At the hybrid DFT (HSE06) level, La₄MgIn₃ (No. 166) shows an electronic DOS in a window of about ±0.4 eV centered on the Fermi energy of 0.564 states/eV per atom. According to mTASK, Pt substituting for Au in Ca₄AuAg₂In (No. 166) (1 of 4 replaced) has an electronic DOS in a window of about ±0.4 eV centered on the Fermi energy of 0.431 states/eV per atom. At the r²SCAN+D3(BJ) level, P substituting for Se (site 4 of 4) in NbMoS₂Se₂ (No. 6) (1 of 8 replaced) shows an electronic DOS in a window of about ±0.4 eV centered on the Fermi energy of 0.350 states/eV per atom. According to LAK, GaAl2B2P3N2 (Imm2) has an electronic DOS in a window of about ±0.4 eV centered on the Fermi energy of 0.062 states/eV per atom.